| Compound | Case | Functional | Remark | Isotropic N-14 hyperfine coupling of the atom with the most spin (charge state +3) [MHz] |
|---|---|---|---|---|
| N_O defect near the interface between amorphous Al<sub>2</sub>O<sub>3</sub> and the amorphous InGaZn<sub>4</sub>O<sub>7</sub> beneath it | 1.0 Å into the amorphous InGaZn4O7 from interface 1, at a site bonded to 1 Al + 2 Ga + 1 Zn | DFT-HSE06 | one site in one model; this method missed its lab check | 23.6 |